When cesium hafnium zirconium nitride (CsHf$_{5}$Zr$_{4}$N$_{10}$) (space group R-3m, rhombohedral) is calculated with r2SCAN, the enthalpy of formation is -1.80 eV/atom.